Task: estimate the r²SCAN+rVV10 result for monoclinic CrTe3 (P21/c, monoclinic).
Answer: nearest neighbours (Cr–Te) 2.72 Å

Q: What does HSE06 give for the Mg_Ga–V_Ga complex in zinc-blende GaP (F-43m, cubic) (remark: Mg_Ga–v_Ga(0) can rearrange into a lower defect; Mg_Ga–v_Ga can rearrange into a lower defect; another spin is within 0.1 eV)?
A: The net spin moment (charge 0) is 2 μB.

Task: estimate the HSE06 on a learned potential's paths result for Bi vacancy (V_Bi) diffusion in orthorhombic BiSbS3 (Pnma, orthorhombic) (ion charge: 3, path: the easiest).
Answer: migration barrier 1.38 eV

Task: estimate the r2SCAN result for the (110) surface of SnB4O7 (Pmn21) (ending in O over Sn).
Answer: surface energy 0.75 J/m2

Q: What does r2SCAN give for the (1 1 0) face of L12 Co3Ti (Pm-3m, cubic) (terminated by a half-occupied layer of Co over TiCo)?
A: The surface energy is 2.73 J/m2.

Task: estimate the r²SCAN+rVV10 result for the (0 0 1) face of triclinic CaH6S4O16 (P-1, triclinic) (terminated by HO over O, from the bulk band edges).
Answer: ionization energy 8.50 eV

Task: estimate the r²SCAN+U result for a neutral Zn vacancy in Ca3ZnCoO6 (C2/c) (Zn-rich).
Answer: formation energy 4.99 eV

Task: estimate the r²SCAN+rVV10 with HSE06 band edges result for the F_Se defect in monoclinic ordered GeSe0.5S0.5 (P21/m, monoclinic).
Answer: transition level above valence band (+1/-1) 0.94 eV and transition level below conduction band (+1/-1) 0.60 eV

Q: What does r²SCAN with HSE06 band edges give for interstitial H in MgSO4 (Pnma) (in the growth that favours it most)?
A: The formation energy with Fermi level at valence band top (charge +1) is -2.01 eV, the formation energy with Fermi level at valence band top (charge 0) is 3.31 eV and the formation energy with Fermi level at valence band top (charge -1) is 7.79 eV.

Q: What does DD-RSH-CAM give for Sn on Ta's site in Ta3N5 (Cmcm) (site 8f at 0 0.13 0.56)?
A: The transition level above valence band (+3/+2) is 0.51 eV, the transition level below conduction band (+3/+2) is 1.84 eV, the transition level above valence band (+2/-1) is 0.64 eV and the transition level below conduction band (+2/-1) is 1.71 eV.

Task: estimate the r2SCAN result for the Hf_Zr–F_i complex in m-ZrO2 (remark: Hf_Zr–F_i(+1) can rearrange into a lower defect; Hf_Zr–F_i can rearrange into a lower defect).
Answer: transition level above valence band (+1/0) 0.03 eV

Q: What does r²SCAN with HSE06 band edges give for Co on Zn's site in CuZn2AlSe4 (I-42m)?
A: The transition level above valence band (0/-1) is 1.95 eV and the transition level below conduction band (0/-1) is 0.29 eV.